First-principles data

- monoclinic Ba2Br2O2Zn [C2/m, No. 12]: hybrid DFT (HSE06) maximum zone-centre vibrational frequency of the computational cell 685.4 cm^-1
- cubic PdSn2 [Fm-3m, No. 225]: DFT (r2SCAN) maximum zone-centre vibrational frequency of the computational cell 162.0 cm^-1